First-principles data

Task: estimate the DFT-HSE06 result for B4 In2 P1 Sb5 (#156).
Answer: computed VBM–CBM gap 0.00 eV